Computed values

1. scheelite-type yttrium vanadate: r²SCAN density ρ 4.78 g/cm³, energy above the convex hull of competing phases 23 meV per atom, cohesive energy Ec 6.63 eV per atom; vs lab value: YVO4 (I41/amd): density 4.22 g/cm³ (298 K)